First-principles data

Formula	Case	Functional	Remark	log₁₀ of the equilibrium fractional surface coverage of the undissociated molecule at 250 °C, reactions excluded
bare TiN(100)	Mo(CO)6 adsorbed on a full inhibitor layer of trimethoxy(propyl)silane (bound by Si(nPr)(OMe)3 → SiC5H13O2* + CH3O*; 1.7 per nm²), 1.78 nm² cell, gas at 10 Pa	transition-state theory on optB88-vdW//r²SCAN+rVV10	not checked against measurements; with estimated vibrations	-7.9